Calculated properties

Compound  System  Method  Remark  Lower-bound log₁₀ uptake-rate ratio, TiN(100)/Si3N4, at 350 °C  log10 of the TiN(100)/Si3N4 uptake rate ratio, upper limit, at 350 °C
clean TiN(100) vs. amorphous Si3N4 (4.3 NH2/nm², 4.3 NH/nm²)  initial uptake of RuO4 after the inhibitor pyridine (100 Pa; a layer with a one-molecule gap in each cell wherever it stays), precursor pressure of 10 Pa  transition-state theory on rev-vdW-DF2//r2SCAN+rVV10 (no better than guessing on published processes)  this method missed its lab check on sticking probabilities; first steps on ideal surfaces, not a film's selectivity; one patch of a glass that a learned potential made; the limits are for a further step that takes 1 s or no time; the slab has a lower form; this approach missed its lab check on selectivity; uptake on TiN(100) may be too high  7.8  10.1